DFT results

r²SCAN molecular dynamics gives the recoil ejection of HfF from the surface of hydroxylated monoclinic HfO2(-111) (2.3 terminal and 2.3 bridging OH per nm²) with OH replaced by F at 4.6 per nm² (kick along the outward normal to the group HfF as a whole with ligands that it shared with its neighbours, which has 5 Hf-O, 1 Hf-F and 1 F-Hf bonds to the surface and whose Hf lies 1.19 Å below the highest atom, 1.31 nm² cell at 0 K, one trajectory after a recoil of 19.54 eV, the departing fragment being the kicked atoms with any ligands that hung on them, less any that have broken away) (remark: may be off, as the trajectory didn't conserve energy well) an inward force on the departing fragment at 13.5 fs of 6.64 eV/Å, an inward force on the departing fragment at 24.76 fs of 7.34 eV/Å, an inward force on the departing fragment at 39.91 fs of 6.80 eV/Å, an inward force on the departing fragment at 57.35 fs of 6.67 eV/Å, an inward force on the departing fragment at 78.63 fs of 6.74 eV/Å and an inward force on the departing fragment at 112.2 fs of -4.07 eV/Å.